## ordered Mg₀.₁₂₅Zn₀.₈₇₅O (Cm), electron self-trapping
r²SCAN results
remark: no self-trapped carrier was found
polaron self-trapping energy: 0.00 eV

## monoclinic ZrO2 (P21/c), La on Zr's site next to La on Zr's site
HSE results
remark: the host may rearrange around La_Zr–La_Zr(0)
(2-/0) transition level above the valence band: 1.19 eV
(2-/0) transition level below the conduction band: 4.02 eV

## Np(P₂S₆)₂ (I4₁/a), (101) slab, terminated by 2 S, with S and P beneath
r²SCAN results
average surface stress (f_xx + f_yy)/2 (positive in tension): 0.2 N/m

## Na₃YBr₆ (P2₁/c), (10-1) slab, Br-terminated, with Br beneath
r2SCAN+rVV10 results
filled surface-state level above E_v: 0.27 eV
average surface stress (f_xx + f_yy)/2 (positive in tension): 0.0 N/m